DFT results

Y4Au3Al in Pmm2, Zn substituting for Au (site 1 of 3), 1 in 12
functional: OFR2
electronic DOS in a window of about ±0.4 eV centered on the Fermi energy: 0.841 states/eV per atom